Simulation summary

When rutile TiO2 with 1 Ti replaced by Sc and 1 by Sb in a supercell of 16 formula units (minimum-energy configuration among those tried, full stress relaxation, space group 42 (Fmm2)) is calculated with GGA-PBEsol (remark: not checked against measurements), the wavenumber of the lowest-lying optic mode at the Brillouin-zone centre (48-atom cell, no LO–TO splitting) is 30 cm⁻¹ and the ω_max(Γ) (optical modes, 48-atom cell, no LO-TO splitting) is 798 cm⁻¹.
We ran DD-r2SCAN on a Fe_{i} center in corundum (Al2O3) (total magnetic moment 1 μB for q = -1 and 2 μB for q = -2) (remark: one charge is never the lowest (negative U); the spin is unsure; a lower electronic state was found; such values missed their lab check) and found that its Franck–Condon energy E_FC in final charge state -1, from the ground-state geometry of initial charge state -2 is 1.53 eV.
We ran r²SCAN on an O atom (bonded to 2 In, 1 Ga and 1 Zn; 3.01 Å from the defect) at an O vacancy (charge +2; the missing O was bonded to 4 In; nearest metals In at 2.2 Å, In at 2.4 Å, In at 2.5 Å, In at 2.7 Å and In at 3.6 Å) in amorphous oxide with a metal composition of In:Ga:Zn = 4:1:1 (remark: such values missed their lab check; a learned potential made the glass) and found that its oxygen-17 quadrupolar coupling C_Q is 2.79 MHz and its electric-field-gradient (EFG) asymmetry η is 0.82.
When a nearest-neighbor Hf_{Y}–H_{i} pair in cubic Y2O3 (Ia-3) (charge +1, spin 1/2, on the Y site with 6 O at a mean 2.28 Å, about C1 symmetry, nucleus: O with 4 Y at 2.26 to 2.33 Å and 1 H at 2.48 Å, 2.48 Å from the atom with the most spin) is calculated with HSE (remark: this charge is never the stable one), the site-projected net spin of p character (PAW sphere) is 0.049 electrons.
We ran TASK on an O vacancy near the interface of amorphous Al2O3 on ZnO(11-20) (5.5 Å into the ZnO from interface 1, at a site bonded to 4 Zn) (remark: one site in one model; a metastable level in HSE06; the same calculation in HSE06 missed its lab check) and found that its E_t − E_v (+2/+1), ZnO is 0.90 eV and its E_t − E_v (+1/0), ZnO is 0.17 eV.
When F on C's site next to Ge on Si's site in 4H-SiC (P63mc) (4H polytype, charge -1, C1 symmetry, atom: the defect's F, with 1 Si as neighbours) is calculated with HSE06 at r2SCAN's lattice, the ω_E (stiffest axis, all other atoms clamped) is 596 cm⁻¹.
We ran RPBE + harmonic transition-state theory on rescaled rev-vdW-DF2 geometries and vibrations on outward diffusion of B at the Si-terminated C49-TiSi2(021) surface (axes a < c < b, 1.2 B atoms/nm², from its most stable site 2.37 to 4.73 Å deep to that up to 2.37 Å deep) (remark: not checked against measurements; the real surface would probably be partly covered by its own adatoms; a host atom moved far off its site; the saddle leads to a state with a displaced host atom) and found that its log₁₀(k/s⁻¹) at 200 °C is 0.7, its log₁₀(k/s⁻¹) at 300 °C is 2.8 and its log₁₀(k/s⁻¹) at 400 °C is 4.3.
When one impact of a neutral 25 eV Ar atom on β-Si3N4(0001) with 6.0 NH2 and 6.0 NH per nm², after 6.0 exchanges per nm² of NH2 for Cl (incident along the normal, aimed at a point 0.1 Å from the highest Si atom, on a line that passes 1.00 Å from Cl 1.7 Å above the top and 0.10 Å from Si 0.1 Å below the top, slab at 0 K) is calculated with r2SCAN molecular dynamics (remark: one trajectory, not a mean), the largest kinetic energy acquired by a recoiling N atom of the target is 2.39 eV, the largest kinetic energy acquired by a recoiling H atom of the target is 0.55 eV and the largest kinetic energy acquired by a recoiling Cl atom of the target is 11.01 eV.
We ran optB88-vdW//rev-vdW-DF2 on Ir(hfac)(CO)2 adsorbed on Ir(211) precovered with 5.5 CH3 per nm² (1.82 nm² cell, hfac: hexafluoroacetylacetonate) (remark: the same calculation in rev-vdW-DF2 missed its lab check on clean surfaces) and found that its adsorption energy E_ads (negative = bound) is -2.71 eV.
We ran r2SCAN-D4//ωB97X-D3(BJ) on the product-side complex on the gas-phase ligand-exchange pathway from AlHCl2 + SiH4 to AlH2Cl + SiH3Cl (in the singlet electronic state) (remark: not checked against measurements) and found that its enthalpy change from the free reactants at 298 K is 37.4 kJ mol⁻¹.
We ran G0W0@ωB97X-D3(BJ)//ωB97X-D3(BJ) on gaseous Zr(NEtMe)2 (name: bis(ethylmethylamido)zirconium) (remark: not checked against measurements; a ground state's spin is unsure; spin-contaminated) and found that its ionization energy of occupied level 13, counted from the highest, degenerate levels grouped is 15.6 eV, its ionization energy of occupied level 14, counted from the highest, degenerate levels grouped is 15.9 eV, its ionization energy of occupied level 15, counted from the highest, degenerate levels grouped is 19.2 eV, its ionization energy of occupied level 16, counted from the highest, degenerate levels grouped is 21.5 eV, its ionization energy of occupied level 17, counted from the highest, degenerate levels grouped is 23.9 eV and its ionization energy of occupied level 18, counted from the highest, degenerate levels grouped is 27.0 eV.
We ran r²SCAN on an N vacancy near the interface of SiO2 on Si3N4 (model 2) (3-coordinated site (all Si) in amorphous SiO2, 0.4 Å away from interface 2) (remark: one site in one model; shallow levels aren't counted; includes a wider rearrangement of the stack; the defect moves or rebonds away from this site) and found that its thermodynamically stable charge state with E_F at the valence band maximum of amorphous Si3N4 is 1 e and its defect charge state with the Fermi level at the conduction band edge of amorphous Si3N4 is -1 e.
When the short-circuited W(110)/Pca2_1-ZrO2(001)/W(110) heterostructure (8 cation planes thick, bcc W strained to fit the film, abrupt single-domain model, polarization counted from cubic fluorite, with 1/2 O added and 1/2 H added for each outermost cation at its top interface, polarized toward the top interface) is calculated with r2SCAN+rVV10 (remark: the same calculation in HSE06 missed its lab check), the electron Schottky barrier height with polarization pointing away from the interface is 1.55 eV, the electron Schottky barrier height with polarization pointing toward the interface is 1.32 eV, the hole Schottky barrier height with polarization pointing away from the interface is 2.88 eV and the Schottky barrier for holes Φ_Bp (P toward the contact) is 3.10 eV.
We ran r²SCAN on Sc at the coincidence interface of Cu(111) with bcc Ta(110) (solute coverage 1 atom per 0.78 nm², 14:10 coincidence cell, 10.2° rotation, Ta strained 3.1% and -2.7%) (remark: this method missed its lab check; an idealized interface, with no sites tried inside the Ta; the conductor would break within itself first) and found that its change in ideal work of separation per segregant atom, Rice-Wang thermodynamic model, segregant on the Cu fracture surface (negative if embrittling) is -0.23 eV and its change in work of separation per unit area (solute on the Cu fracture surface) is -0.05 J/m2.
When 2H-stacked MoTe2 (P63/mmc) in which fluorine substitutes for 2.08% of the tellurium atoms (impurity density 5.4×10²⁰ cm⁻³) (bulk layered crystal, periodic neutral dopants, undoped r2SCAN+rVV10 lattice, site symmetry m, no SOC) is calculated with LAK on r2SCAN+rVV10 geometries (remark: not checked against measurements; another form is close in energy, and other methods may prefer it), the calculated mean energy of the majority-spin in-gap impurity band above the valence band maximum is 0.18 eV, the calculated lower edge of the spin-up (majority) impurity band in the bandgap relative to E_V is 0.16 eV, the calculated majority-spin in-gap impurity band maximum above the valence band edge is 0.21 eV, the occupation of the spin-up (majority) impurity band in the bandgap is 100 %, the F character of the majority-spin in-gap impurity band is 4 % and the contribution of the atoms neighboring F to the majority-spin in-gap impurity band is 48 %.
We ran HISS on a V_{O} center in alpha-SnO (total magnetic moment 1 μB for q = +1 and 0 μB for q = 0) (remark: one charge is never the lowest (negative U); such barriers missed their lab check, and real ones can be far lower) and found that its Marcus barrier for electron capture in charge state +1 is 0.01 eV, its classical activation energy for hole capture at charge 0, from the CC diagram is 0.02 eV and its non-radiative hole-capture barrier by Marcus theory, starting from charge state 0 is 0.02 eV.